Compound  Symmetry  Case  Functional  Result
orthorhombic HfZrV2Re2  Pmma  2/2 superlattice  DFT-PBEsol  density ρ 12.59 g/cc; average nearest-neighbor distance ⟨d_NN⟩ 2.729 Å; a-axis lattice constant 5.169 Å; length of lattice vector b 5.199 Å; c 7.304 Å; average distance from Hf to its 16 nearest neighbors 3.066 Å
monoclinic In2AlGaN4  Pm  2/2 superlattice  DFT-PBEsol  density ρ 6.093 g/cc; average nearest-neighbor distance ⟨d_NN⟩ 1.976 Å; a-axis lattice constant 5.803 Å; length of lattice vector b 3.317 Å; c 10.83 Å; lattice angle β of the conventional cell 90.00 deg
tetragonal TiCuNiAl  P4mm  -  DFT-PBE  density ρ 6.104 g/cc; average nearest-neighbor distance ⟨d_NN⟩ 2.544 Å; a-axis lattice constant 2.889 Å; c 6.423 Å; average distance from Cu to its 14 nearest neighbors 2.796 Å
trigonal MgSn2I3Br3  P31m  1/1 superlattice  DFT (LDA)  density ρ 4.947 g/cc; average nearest-neighbor distance ⟨d_NN⟩ 2.805 Å; a-axis lattice constant 7.305 Å; c 6.407 Å; average distance from Br to its 3 nearest neighbors 2.857 Å; average distance from I to its 3 nearest neighbors 3.034 Å
trigonal AlGaN2  P3m1  3/3 superlattice  DFT-PBEsol  density ρ 4.735 g/cc; average nearest-neighbor distance ⟨d_NN⟩ 1.913 Å; a-axis lattice constant 3.149 Å; c 15.28 Å; average distance from Ga to its 4 nearest neighbors 1.939 Å; average distance from Al to its 4 nearest neighbors 1.906 Å
trigonal In2AlBN4  P3m1  2/2 superlattice  DFT-PBE  density ρ 5.562 g/cc; average nearest-neighbor distance ⟨d_NN⟩ 1.841 Å; a-axis lattice constant 3.228 Å; c 21.41 Å; average distance from Al to its 4 nearest neighbors 1.936 Å; average distance from B to its 4 nearest neighbors 1.820 Å
AlGaSb2  P3m1  4 + 4 superlattice  DFT (r2SCAN)  density ρ 4.838 g/cc; average nearest-neighbor distance ⟨d_NN⟩ 2.664 Å; a-axis lattice constant 4.341 Å; c 28.63 Å; average distance from Ga to its 4 nearest neighbors 2.662 Å; average distance from Al to its 4 nearest neighbors 2.671 Å
Li2Cu2TiS4  I-42m  1 + 1 superlattice  DFT-PBE  density ρ 3.153 g/cc; average nearest-neighbor distance ⟨d_NN⟩ 2.334 Å; a-axis lattice constant 5.702 Å; c 10.27 Å; average distance from Cu to its 4 nearest neighbors 2.377 Å; average distance from Li to its 4 nearest neighbors 2.420 Å
orthorhombic Si2CSn  Pmn2_1  -  DFT-PBE  density ρ 4.267 g/cc; average nearest-neighbor distance ⟨d_NN⟩ 2.086 Å; a-axis lattice constant 3.723 Å; length of lattice vector b 7.408 Å; c 5.275 Å; average distance from Sn to its 3 nearest neighbors 2.246 Å
monoclinic Pd2BiAsBr2  P2_1  -  DFT-PBE  density ρ 7.044 g/cc; average nearest-neighbor distance ⟨d_NN⟩ 2.529 Å; a-axis lattice constant 6.206 Å; length of lattice vector b 6.930 Å; c 7.200 Å; lattice angle β of the conventional cell 91.42 deg
tetragonal Ba2ZrTiO6  P4/mmm  1/1 superlattice  DFT (r2SCAN)  density ρ 6.113 g/cc; average nearest-neighbor distance ⟨d_NN⟩ 2.180 Å; a-axis lattice constant 4.118 Å; c 8.166 Å; average distance from Ti to its 6 nearest neighbors 2.020 Å; average distance from Zr to its 6 nearest neighbors 2.086 Å
monoclinic InAlGaN2Sb  Cm  2/2 superlattice  DFT-PBEsol  density ρ 5.980 g/cc; average nearest-neighbor distance ⟨d_NN⟩ 2.142 Å; a-axis lattice constant 6.112 Å; length of lattice vector b 12.12 Å; c 10.85 Å; lattice angle β of the conventional cell 92.48 deg